Computed values

At the ωB97M(2)//PBE0-D3(BJ) level, gaseous VBr shows an energy of the broken-symmetry triplet relative to the quintet of 58.8 kJ/mol.